Calculated properties

| Formula | Functional | Remark | lg(k_des/s⁻¹) at T = 200 °C | lg(k_des/s⁻¹) at T = 300 °C | lg(k_des/s⁻¹) at T = 400 °C |
|---|---|---|---|---|---|
| SiCl₂(ads) on Si-terminated WSi₂(112), tetragonal phase | detailed balance with unit sticking on r2SCAN+rVV10//rev-vdW-DF2 | the same calculation in rev-vdW-DF2 missed its lab check on binding energies | -9.7 | -5.1 | -1.8 |
| adsorbed CH₃C(CH₂)NC(CH₃)NCCH₂ on the Ni-terminated (100) surface of δ-Ni₂Si (axis convention b < a < c) | detailed balance with unit sticking on rev-vdW-DF2 | this method missed its lab check on binding energies | -15.8 | -9.3 | -4.7 |
| SiH3OCH(CH3)2 adsorbed on Si-terminated C49-TiSi2(021) (axes a < c < b) | detailed balance with unit sticking on r2SCAN+rVV10//rev-vdW-DF2 | the same calculation in rev-vdW-DF2 missed its lab check on binding energies | 11.3 | 12.3 | 12.9 |
| CH₃NC(CH₃)NCH₂/Ru(101̄5) | detailed balance with unit sticking on rev-vdW-DF2 | this method missed its lab check on binding energies | -20.5 | -13.6 | -8.9 |
| WOI adsorbed on W(110) | detailed balance with unit sticking on RPBE//rev-vdW-DF2 | the same calculation in rev-vdW-DF2 missed its lab check on binding energies | -39.1 | -29.0 | -21.9 |
| SiF₂/Ir(111) | detailed balance with unit sticking on RPBE//rev-vdW-DF2 | the same calculation in rev-vdW-DF2 missed its lab check on binding energies | -10.1 | -5.5 | -2.2 |
| adsorbed AlBr on Al-terminated Al₃Ta(110) | detailed balance with unit sticking on RPBE//rev-vdW-DF2 | the same calculation in rev-vdW-DF2 missed its lab check on binding energies; the surface itself rearranges; some starts fell apart, so it may be short-lived | 4.7 | 6.7 | 8.0 |
| CH₃CCH/MoSi₂(101̄1) (hexagonal phase, Si termination) | detailed balance with unit sticking on r2SCAN+rVV10//rev-vdW-DF2 | the same calculation in rev-vdW-DF2 missed its lab check on binding energies | -11.4 | -6.3 | -2.7 |
| cyclo[C(CCH₂)CHCHCHCH] adsorbate on the Ru/Si-terminated (110) facet of RuSi (CsCl type) | detailed balance with unit sticking on rev-vdW-DF2 | this method missed its lab check on binding energies | -7.0 | -2.3 | 1.0 |
| BH₂N(C(CH₃)(NCH₃))(CH₃)(ads) on Cu(111) | detailed balance with unit sticking on rev-vdW-DF2 | this method missed its lab check on binding energies | 7.1 | 9.2 | 10.6 |
| MoCp(CO)2(NO) adsorbed on Mo(111) | detailed balance with unit sticking on r2SCAN+rVV10//rev-vdW-DF2 | the same calculation in rev-vdW-DF2 missed its lab check on binding energies | -46.5 | -34.9 | -26.7 |
| AlH₃(N(CH₃)₃) adsorbed on Al/Ni-terminated NiAl(110) | detailed balance with unit sticking on rev-vdW-DF2 | this method missed its lab check on binding energies | -2.9 | 0.6 | 3.0 |